Calculated properties

formula & method & nearest-neighbor Cu-Cu distance (shortest) [Å] \\
\hline
Σ15 (5-12)[11-2] symmetric tilt grain boundary in fcc Cu & r2SCAN & 2.24 \\